compound  space group  theory  remark  magnetic moment per atom [μB/atom]
NaGa2  P4/nmm  DFT-r2SCAN  -  0.0
A15 IrMo3  -  DFT-PBEsol  -  0.0
orthorhombic GaPtSi  Pnma  DFT-PBE  -  0.0
trigonal I2Nb2P  P-3m1  DFT-PBE  -  0.0
monoclinic OPb2Se  P21/m  rev-vdW-DF2  -  0.0
Pd3Ga7  Im-3m  DFT-r2SCAN  -  0.0
trigonal Cd2CsHg2La  P-3m1  DFT-r2SCAN  -  0.0
BaCN2  C2/m  r²SCAN+rVV10  -  0.0
ZrTiGe2  Cmcm  DFT-r2SCAN  -  0.0
monoclinic Li2S3Zr  C2/c  DFT-r2SCAN  -  0.0
Zn2InGaO5  P63/mmc  DFT-HSE06  -  0.0
orthorhombic AsGeSe  Pnna  r²SCAN+rVV10  -  0.0
tetragonal InTh2  I4/mcm  DFT-r2SCAN  -  0.0
TlBO3  R-3c  DFT-HSE06  -  0.0
TbCdBiTe  P3m1  DFT-r2SCAN  4f moments left out  0.0
NaBa3Bi4O12  Im-3m  DFT-r2SCAN  -  0.0
cubic sodium bromate  P213  DFT-r2SCAN  -  0.0
tetragonal CuOPTh  P4/nmm  r²SCAN+rVV10  -  0.0
monoclinic BeCaMgN2  C2/m  DFT-r2SCAN  -  0.0
monoclinic samarium dititanate  -  DFT-r2SCAN  4f moments left out  0.0
hexagonal GeS2Ta  P63/mmc  optB86b-vdW  -  0.0
rhombohedral magnesium indium selenide  R-3m  DFT-r2SCAN  -  0.0
cubic AlCu2Zn  Fm-3m  DFT-PBE  -  0.0
orthorhombic B4CrDy  Pbam  DFT-r2SCAN  4f moments left out  0.0
tetragonal AuH2Ra  I4/mcm  r²SCAN+rVV10  -  0.0
monoclinic lithium yttrium bromide  C2/m  r²SCAN+rVV10  -  0.0
K2W2O7  P21/c  DFT-r2SCAN  -  0.0
tetragonal Cu2Sr  I41/amd  DFT-r2SCAN  -  0.0
orthorhombic silver metaniobate  Pmc21  DFT-r2SCAN  -  0.0
tetragonal Br6PoRb2  I4/m  r²SCAN+rVV10  -  0.0
Sc2PdPt  Amm2  DFT-r2SCAN  -  0.0
AcGaF6  R-3m  r²SCAN+rVV10  -  0.0